Relaxed structures from a DFT study of an N vacancy near the interface of SiO2 on the polar faces of GaN

They can include metastable forms and reference structures, such as a clean host or a free molecule. Learned potentials proposed many of the starting structures, and made any amorphous part.

A periodic cell (Ga158H12N149O146Si66, net moment 1 μB), relaxed in HSE06:
531
Lattice="11.0371 11.4701 0 -11.9201 11.4701 0 0.483 -0.349 25.1699" pbc="T T T"
N 2.276 8.867 0.408
N -3.026 7.225 0.512
N -9.181 8.87 0.451
N -3.471 18.694 0.515
N -6.893 11.136 0.623
N 4.592 11.153 0.574
N -2.102 4.202 0.708
N 3.221 5.759 0.723
N 0.111 6.5 0.721
N -6.074 8.031 0.701
N 5.399 8.04 0.676
N -2.546 15.675 0.713
N 2.775 17.225 0.724
N -0.331 17.972 0.731
N -0.783 9.583 0.827
N 1.439 11.948 0.841
N -5.682 16.378 0.758
N 5.8 16.369 0.75
N -1.218 21.054 0.843
N -1.171 1.204 0.924
N 1.009 3.489 0.868
N -3.769 10.372 0.856
N 7.713 10.369 0.852
N -10.034 11.951 0.863
N -1.618 12.679 0.914
N -4.734 13.419 0.914
N 6.751 13.415 0.903
N 0.56 14.959 0.856
N -7.817 14.215 0.984
N 3.661 14.215 0.961
Ga -7.412 9.368 1.23
Ga 4.044 9.39 1.151
Ga -3.471 5.451 1.266
Ga 1.874 7.083 1.261
Ga -1.232 7.754 1.257
Ga -4.286 8.565 1.332
Ga 7.181 8.566 1.324
Ga -10.456 10.109 1.328
Ga 1.015 10.109 1.309
Ga 3.269 12.376 1.338
Ga -3.914 16.925 1.273
Ga 1.432 18.553 1.274
Ga -1.676 19.226 1.265
Ga -2.507 2.45 1.444
Ga -0.361 4.759 1.368
Ga 4.992 6.239 1.375
Ga -5.17 11.606 1.398
Ga 6.309 11.601 1.381
Ga -8.207 12.376 1.369
Ga -2.952 13.923 1.446
Ga 2.315 15.485 1.438
Ga -0.804 16.23 1.371
Ga 4.55 17.69 1.377
Ga 0.558 1.722 1.512
Ga 2.761 4.024 1.454
Ga -2.034 10.909 1.497
Ga 9.442 10.905 1.51
Ga 0.114 13.192 1.498
Ga -6.049 14.683 1.539
Ga 5.43 14.673 1.526
N 4.02 9.39 3.118
N 1.894 7.06 3.244
N -1.234 7.788 3.245
N -7.395 9.333 3.229
N -0.337 4.738 3.325
N -3.425 5.509 3.256
N -6.499 6.27 3.317
N 4.986 6.308 3.325
N -4.295 8.55 3.283
N 7.155 8.546 3.284
N 0.999 10.09 3.27
N 6.303 11.601 3.341
N -8.249 12.381 3.346
N 3.224 12.388 3.319
N -0.782 16.21 3.326
N -3.869 16.982 3.262
N 1.446 18.533 3.256
N -1.688 19.26 3.254
N 0.569 21.555 3.29
N 0.575 1.694 3.432
N 2.767 4.01 3.389
N -2.072 10.861 3.419
N 9.396 10.853 3.435
N -5.177 11.61 3.356
N 0.132 13.164 3.417
N -2.976 13.925 3.396
N 8.504 13.921 3.394
N 5.421 14.674 3.438
N 2.317 15.466 3.369
N -6.059 14.691 3.451
Ga 0.118 6.537 3.901
Ga -2.977 7.273 3.936
Ga -6.071 8.063 3.925
Ga 5.324 8.153 3.893
Ga -9.139 8.83 3.936
Ga 2.33 8.837 3.901
Ga -0.748 9.554 3.943
Ga 4.528 11.101 3.93
Ga 2.766 17.256 3.949
Ga -0.334 18.008 3.908
Ga -3.439 18.747 3.941
Ga -1.201 1.179 4.03
Ga 0.999 3.493 4.003
Ga -2.109 4.253 3.964
Ga -5.168 5.009 3.978
Ga 3.228 5.807 3.965
Ga -3.852 10.33 3.973
Ga 7.609 10.31 3.986
Ga -6.942 11.095 3.967
Ga -10.016 11.861 3.972
Ga 1.462 11.862 3.952
Ga -1.639 12.654 4.023
Ga -4.738 13.392 4.016
Ga 6.742 13.379 4.006
Ga -7.841 14.171 4.012
Ga 3.634 14.166 3.997
Ga 0.551 14.959 3.995
Ga -2.553 15.726 3.968
Ga -5.614 16.503 3.987
Ga -1.191 21.022 3.953
N 1.012 3.476 5.934
N -2.106 4.246 5.914
N 3.297 5.81 5.916
N 0.14 6.525 5.874
N -2.97 7.279 5.898
N -6.055 8.054 5.896
N -9.133 8.833 5.897
N 2.363 8.825 5.866
N -0.725 9.558 5.895
N -3.843 10.327 5.927
N 7.591 10.253 5.945
N -6.936 11.096 5.93
N 4.548 11.082 5.898
N -10.028 11.856 5.924
N 1.454 11.853 5.906
N 6.732 13.375 5.942
N 3.636 14.16 5.947
N 0.556 14.935 5.926
N -2.547 15.715 5.918
N -5.608 16.485 5.933
N 5.863 16.473 5.924
N 2.784 17.237 5.894
N -0.321 17.997 5.881
N -3.426 18.741 5.904
N -1.181 21.026 5.905
N -1.634 12.635 5.969
N 9.834 12.621 5.976
N -4.748 13.394 5.951
N -7.841 14.174 5.961
Ga 4.181 9.249 6.447
Ga -0.328 4.736 6.528
Ga 1.923 7.043 6.499
Ga -1.202 7.792 6.53
Ga -2.06 10.819 6.54
Ga 9.389 10.797 6.548
Ga 3.21 12.353 6.543
Ga -2.98 13.923 6.538
Ga 8.495 13.921 6.534
Ga 5.417 14.683 6.547
Ga -0.771 16.203 6.531
Ga 1.461 18.511 6.504
Ga -1.658 19.263 6.542
Ga 0.592 1.677 6.564
Ga 2.772 4.022 6.561
Ga -3.425 5.51 6.587
Ga 5.072 6.332 6.645
Ga -4.29 8.549 6.566
Ga 7.127 8.457 6.637
Ga -7.369 9.314 6.572
Ga 1.028 10.082 6.56
Ga -5.165 11.603 6.567
Ga 6.311 11.583 6.56
Ga -8.272 12.371 6.558
Ga 0.155 13.143 6.558
Ga -6.063 14.696 6.561
Ga 2.31 15.464 6.55
Ga -3.86 16.975 6.602
Ga 4.542 17.743 6.567
Ga 0.567 21.555 6.575
N 1.933 7.036 8.426
N 1.487 18.511 8.431
N 0.607 1.665 8.519
N 2.721 4.009 8.5
N -0.337 4.712 8.47
N -3.446 5.506 8.55
N -1.213 7.793 8.483
N -4.279 8.552 8.53
N -7.351 9.311 8.547
N 4.157 9.284 8.474
N 1.027 10.083 8.533
N -2.038 10.803 8.489
N 9.434 10.804 8.495
N -5.153 11.603 8.523
N 6.329 11.6 8.515
N -8.276 12.37 8.508
N 3.208 12.358 8.492
N 0.17 13.132 8.514
N -2.995 13.918 8.465
N 8.48 13.92 8.461
N -6.071 14.695 8.508
N 5.406 14.694 8.493
N 2.281 15.473 8.49
N -0.776 16.18 8.474
N 4.549 17.738 8.529
N -1.657 19.261 8.495
N 4.991 6.252 8.598
N 7.213 8.55 8.594
N -3.883 16.971 8.567
N 0.573 21.558 8.55
Ga 0.162 6.517 8.992
Ga -1.647 12.636 9.006
Ga 9.828 12.638 9.005
Ga 3.613 14.188 9.047
Ga -0.28 17.984 9.001
Ga -2.106 4.217 9.12
Ga 2.358 8.79 9.103
Ga -6.931 11.129 9.12
Ga 4.552 11.105 9.087
Ga -4.752 13.411 9.128
Ga 6.722 13.41 9.12
Ga -7.868 14.196 9.064
Ga -2.542 15.682 9.131
Ga 1.892 20.261 9.137
Ga 0.976 3.456 9.179
Ga 3.209 5.764 9.192
Ga -2.964 7.279 9.19
Ga -6.015 8.02 9.198
Ga 5.467 8.016 9.224
Ga -0.721 9.537 9.194
Ga -3.8 10.335 9.16
Ga 7.679 10.341 9.177
Ga -10.013 11.862 9.223
Ga 1.471 11.857 9.21
Ga 0.539 14.923 9.178
Ga 5.824 16.449 9.232
Ga 2.775 17.236 9.169
Ga -3.397 18.739 9.223
Ga -1.173 21.007 9.208
Ga -5.644 16.438 9.268
N 0.224 6.514 10.857
N -1.681 12.647 10.882
N 9.795 12.647 10.882
N -7.93 14.225 10.947
N 3.55 14.221 10.931
N -0.218 17.984 10.866
N -2.122 4.201 11.057
N 3.223 5.757 11.115
N 2.386 8.797 11.056
N -3.732 10.362 11.107
N 7.747 10.367 11.122
N -6.942 11.145 11.102
N 4.538 11.138 11.078
N -4.792 13.42 11.076
N 6.684 13.419 11.067
N -2.559 15.668 11.069
N 2.788 17.229 11.092
N 1.934 20.266 11.084
N 0.896 3.424 11.2
N -2.967 7.266 11.168
N -5.992 8.046 11.216
N 5.485 8.047 11.242
N -0.68 9.479 11.233
N 0.46 14.892 11.199
N 5.777 16.42 11.245
N -3.404 18.73 11.196
N -1.126 20.95 11.248
N -9.99 11.871 11.279
N 1.492 11.869 11.265
N -5.698 16.415 11.274
Ga -7.348 9.334 11.459
Ga 4.131 9.336 11.472
Ga -0.375 4.838 11.594
Ga 8.482 13.879 11.647
Ga -0.812 16.305 11.602
Ga 0.435 1.57 11.689
Ga -1.127 7.591 11.655
Ga -1.933 10.9 11.664
Ga 9.543 10.905 11.674
Ga -5.117 11.623 11.689
Ga 6.356 11.624 11.687
Ga -8.172 12.511 11.726
Ga 3.31 12.507 11.704
Ga -0.001 13.036 11.684
Ga -2.993 13.876 11.656
Ga -6.198 14.578 11.73
Ga 5.28 14.583 11.711
Ga -1.565 19.06 11.674
Ga 2.712 3.989 11.79
Ga -3.457 5.444 11.761
Ga 1.893 7.004 11.769
Ga 2.279 15.46 11.775
Ga -3.894 16.908 11.785
Ga 1.457 18.464 11.773
Ga -4.206 8.616 11.876
Ga 7.275 8.617 11.889
Ga 1.106 10.025 11.895
Ga 4.473 17.732 11.95
Ga 0.658 21.498 11.916
Ga 4.913 6.26 11.967
O -0.85 6.037 13.046
O -1.283 17.5 13.059
O -0.958 11.79 13.168
O 10.517 11.803 13.173
O -7.041 13.52 13.207
O 4.443 13.522 13.192
H 2.71 3.905 13.319
H 1.662 6.974 13.282
H 2.291 15.392 13.304
H 1.238 18.405 13.287
O -5.271 11.314 13.431
O 6.188 11.297 13.425
O -2.963 13.458 13.418
O 8.506 13.468 13.411
O -3.289 5.302 13.55
O 1.507 9.764 13.637
O -3.721 16.756 13.571
O -4.081 8.947 13.666
O 7.404 8.947 13.679
O -9.994 9.765 13.66
O 4.789 6.374 13.792
O 4.341 17.852 13.774
Si -1.872 5.576 14.236
Si -2.087 12.391 14.238
Si 9.382 12.405 14.236
Si -2.302 17.036 14.251
Si -4.405 10.364 14.389
Si 7.069 10.366 14.39
O -2.977 11.12 14.729
O 8.491 11.134 14.723
Si -6.966 13.889 14.812
Si 4.516 13.889 14.797
O 3.153 8.062 14.929
Si 2.385 9.482 14.942
O -5.863 15.094 14.888
O 5.617 15.096 14.879
O 2.705 19.532 14.927
O -1.333 4.253 14.965
Si -9.097 9.483 14.951
O -7.93 10.62 14.977
O 3.548 10.622 14.977
O -1.763 15.713 14.975
Si 3.925 6.658 15.125
Si 3.481 18.128 15.112
O 2.81 5.473 15.312
O -1.863 6.821 15.27
O -8.415 14.377 15.332
O 3.068 14.376 15.32
O 2.37 16.94 15.301
O -2.296 18.283 15.283
O -0.899 1.681 15.452
O -1.329 13.137 15.454
O 0.978 3.491 15.687
O -5.369 10.246 15.699
O 6.109 10.249 15.703
O -6.503 12.659 15.737
O 4.978 12.661 15.726
O 0.545 14.948 15.689
Si -0.589 3.2 15.932
Si 2.487 4.014 15.928
Si -1.021 14.656 15.937
Si 2.051 15.482 15.921
O -4.107 5.822 16.03
Si -6.737 11.07 15.98
Si 4.741 11.075 15.978
O -4.551 17.297 16.039
Si -5.141 15.77 16.174
Si 6.335 15.768 16.168
O 1.504 9.559 16.281
O 1.077 21.033 16.301
Si -2.963 6.927 16.436
Si -3.401 18.397 16.444
O -6.697 6.756 16.525
O 4.78 6.756 16.54
O -3.3 8.5 16.665
O 8.188 8.502 16.668
O -4.012 14.757 16.711
O 7.461 14.751 16.708
O -0.997 9.854 16.856
O -1.429 21.327 16.86
O -6.291 15.895 17.312
O 5.186 15.896 17.305
O -1.132 3.335 17.468
O 2.624 4.112 17.511
Si -2.472 9.632 17.492
Si 0.478 9.58 17.498
Si 9.016 9.634 17.495
O -7.225 10.796 17.496
O 4.25 10.803 17.492
O -1.567 14.79 17.473
O 2.19 15.587 17.503
Si 0.043 21.054 17.51
O -3.383 10.954 17.688
O 8.104 10.956 17.688
Si 4.829 17.389 17.847
Si 5.272 5.915 17.859
O -2.365 6.448 17.86
O -2.806 17.919 17.868
Si -2.659 3.189 18.048
Si -3.096 14.656 18.051
O 0.522 8.159 18.296
O 0.085 19.634 18.308
O -10.582 10.791 18.527
O 0.895 10.787 18.511
O -4.876 6.414 18.678
O 6.604 6.408 18.692
O -3.35 13.273 18.825
O 8.132 13.276 18.824
Si 2.746 4.855 18.919
O 4.065 5.801 18.922
Si 2.306 16.33 18.911
O 3.624 17.279 18.912
O -2.111 9.184 19.011
O 9.374 9.187 19.015
Si -7.039 11.279 19.029
Si 4.442 11.281 19.026
Si -3.913 11.773 18.997
Si 7.569 11.775 18.995
O -3.12 4.348 19.092
Si -3.344 5.955 19.055
O -3.553 15.815 19.097
Si -3.783 17.422 19.064
O 1.458 5.793 19.201
O -5.5 11.732 19.166
O 5.982 11.732 19.159
O 1.018 17.264 19.197
O -7.928 12.613 19.284
O 3.554 12.615 19.283
Si 0.986 7.29 19.587
Si 0.55 18.76 19.594
O 2.457 15.115 19.941
O 2.897 3.64 19.95
O -7.455 10.036 20.009
O 4.026 10.034 20.002
Si 0.748 11.323 20.039
Si -10.728 11.319 20.058
O 2.263 8.035 20.232
O 1.829 19.499 20.243
O 1.65 1.384 20.286
O -3.326 11.071 20.341
O 8.154 11.073 20.34
O 1.202 12.86 20.262
Si -8.794 13.556 20.287
Si 2.68 13.56 20.276
O -2.88 6.613 20.446
Si -2.047 10.095 20.355
Si 9.433 10.096 20.36
O -0.784 11.091 20.469
O 10.695 11.092 20.484
O -3.316 18.079 20.453
O -0.254 7.126 20.64
O -0.688 18.598 20.649
Si -8.611 9.361 20.939
Si 2.863 9.365 20.928
O -9.805 10.443 21.043
O 1.677 10.455 21.027
Si -1.714 7.357 21.288
Si -2.151 18.828 21.294
O -1.997 8.943 21.47
O -2.441 20.412 21.473
O -7.961 13.661 21.665
O 3.501 13.665 21.66
O 4.914 11.533 22.327
O -6.58 11.522 22.361
O -8.24 8.925 22.466
O 3.224 8.931 22.457
O -1.838 6.76 22.815
Si -7.094 12.963 22.815
Si 4.378 12.96 22.799
O -2.268 18.232 22.821
O -5.754 8.975 23.43
O 5.721 8.975 23.404
O 4.921 4.491 23.511
O -0.426 4.608 23.549
O 1.101 7.656 23.5
O 4.484 15.981 23.504
O 0.685 19.133 23.532
O -1.69 2.24 23.631
O -3.119 4.418 23.645
O 2.33 5.059 23.574
O -5.882 13.73 23.577
O -2.141 13.723 23.627
O 5.579 13.733 23.57
O -0.863 16.084 23.559
O 1.889 16.532 23.571
O -4.509 6.582 23.665
O 6.972 6.577 23.65
O 0.668 12.673 23.743
O -3.558 15.906 23.655
O 1.119 1.193 23.757
O 4.278 6.924 23.8
O 8.314 8.644 23.837
O -3.161 8.652 23.836
Si 2.265 8.712 23.766
Ga -5.883 10.714 23.8
O -1.58 10.669 23.842
Ga 5.615 10.721 23.762
O -4.14 11.238 23.829
O 7.361 11.231 23.807
O 3.828 18.405 23.821
Si 1.857 20.181 23.789
Ga 0.761 5.908 23.929
Si -2.955 7.068 23.942
O -9.808 10.216 23.883
O 1.629 10.216 23.859
O 9.917 10.655 23.851
O 3.246 12.511 23.939
Ga 0.325 17.383 23.94
Si -3.395 18.528 23.942
O -8.227 12.536 23.963
Ga -5.32 15.491 23.973
Ga 6.157 15.489 23.967
Ga -0.625 0.899 24.117
Si -1.689 3.779 24.054
Si 3.78 5.4 24.096
Si -5.745 7.574 24.102
Si 5.736 7.574 24.078
Ga -1.076 12.38 24.108
Si -2.13 15.259 24.06
Si 3.336 16.875 24.099
Si -3.042 10.182 24.259
Si 8.449 10.173 24.255
Si -9.602 11.764 24.275
Si 1.861 11.76 24.253
H 1.508 3.082 25.016
H -0.362 9.355 24.983
H 7.21 13.033 25.049
H 1.051 14.556 25.004
H -0.794 20.83 24.999
H -4.282 13.036 25.06
H -7.26 13.883 25.14
H 4.229 13.889 25.117
